Simulation summary

crystal, space group, theory, average bond length from Cd to its 12 closest atoms [Å]
C4CdInZn2Zr8, Imm2, DFT-r2SCAN, 3.263
Mg2CdY3Au2Ag, Amm2, DFT-r2SCAN, 3.183
Ag4Al4CdIn3Sc4, Immm, DFT-r2SCAN, 2.999
MgCdZr6, Cmmm, DFT-r2SCAN, 3.159